Ba₂V₃MoO₄F₁₇ [P1, No. 1] | HSE06 | net magnetic moment μ 0.00 Bohr magnetons per atom
CaAlC₂ [R-3m, No. 166] | r2SCAN | net magnetic moment μ 0.00 Bohr magnetons per atom